Computed values

The band of the O-H stretch of hydrogen-bonded OH bonded to Si (2 modes per cell) at the reacting site after the step O-MoCl4* + N2H4 → O-MoCl3(NHNH2)* + HCl (earlier: MoCl5 binds at O-H and loses Cl as HCl) on α-cristobalite SiO<sub>2</sub>(101) surface with 4.9 single silanol groups per nm² (1.6 nm² cell) was studied in r²SCAN+rVV10 (remark: such values missed their lab check in r2SCAN+rVV10; the product may have lower forms; rough for a hydrogen-bonded group), where its Morse-estimated fundamental ν<sub>01</sub> equals 3358 cm^-1.